Simulation summary

According to r2SCAN, Mg₂CdHgS₂Se₂ [Pmm2] (+3% biaxial strain in the (010) plane, other dimensions held) has a frequency of the lowest Γ-point optical mode (negative values denote imaginary frequencies) of 32.07 cm^-1, an average high-frequency dielectric constant of 5.532 and an orientationally averaged refractive index in the long-wavelength limit of 2.352.
At the PBEsol level, CuNiO₂ [Pmmm] shows a mean density of states in a window of roughly ±0.4 eV centred on EF of 0.459 states/eV per atom, a frequency of the highest optical mode at Γ in the computed cell of 439.1 cm^-1 and a max. atomic spin moment ms of 1.328 μB.
At the r2SCAN level, Rb₂P₅N [Fmmm] (remark: doubtful) shows an average high-frequency dielectric constant of 4.978 and an orientationally averaged refractive index in the long-wavelength limit of 2.231.
According to r2SCAN+D3(BJ)-ATM+SOC, ZrSnTi₂Te₈ [C2/m] (remark: doubtful: it includes the strain energy of another functional's geometry) has a formation energy of -0.68 eV atom⁻¹.
Experiment gives InTe (I4/mcm) a formation enthalpy of -17.2 kcal/mol (298 K). At the rMS-RPBEl level, InTe [R-3m] (remark: doubtful: it includes the strain energy of another functional's geometry) shows a formation energy of -0.34 eV atom⁻¹.
According to r2SCAN, ZrTa₂Mo [P4/mmm] has an ab-plane electron-phonon resistivity at 300 K of 29.41 uOhm cm, a phonon-induced electrical resistivity in the c direction at 300 K of 43.34 uOhm cm, an electron-phonon coupling strength λ of 1.041 and a mean free path le of conduction electrons at 300 K of 2.684 nm.
At the LDA level, trigonal barium disilicide shows a mean density of states in a window of roughly ±0.4 eV centred on EF of 0.363 states/eV per atom.
At the RS-DDH level, titanite-type CaGe₂O₅ [C2/c] (-1% uniaxial strain along [010]) shows a calculated lowest direct bandgap of 5.741 eV.
At the optB88-vdW level, CaPbTeBr₂ [P2/m] shows a harmonic mean of the directional hole effective masses of 0.833 mₑ, an arithmetic mean of the Voigt and Reuss shear moduli of 11.68 GPa, a polycrystalline Young's modulus (Hill) of 29.86 GPa, a frequency of the highest optical mode at Γ in the computed cell of 200.0 cm^-1, an energy of mixing ΔE_mix (reference states: Pb₂TeBr₂ and Ca₂TeBr₂, both in space group R3̄m) of -0.661 meV atom⁻¹ and a polycrystalline Poisson's ratio ν (Hill average) of 0.278.
At the r2SCAN level, SrZnSn [P6₃/mmc] shows a density of 5.330 g/cm³, a mean nearest-neighbour (NN) spacing of 2.946 angstrom, a lattice constant a of 4.607 angstrom, a unit-cell edge length c of 9.209 angstrom and an avg. NN distance at the Sr site (12 neighbors) of 3.518 angstrom.
At the PET-MAD-S 1.6 (machine-learned potential) level, Sr₂Zn₂BiSbF₂ [P4mm] (on the lattice of Ba2Zn2BiSbF2) shows a frequency of the lowest Γ-point optical mode (negative values denote imaginary frequencies) of 42.43 cm^-1.
At the AFQMC level, MgCdO₂ [R3̄m] shows a cohesive energy of 4.143 eV atom⁻¹.